Calculated properties

Crystal; Space group; Functional; Electron effective mass [electron masses]
InAl2GaAsPSb2; Cm; PBE+D3; 0.06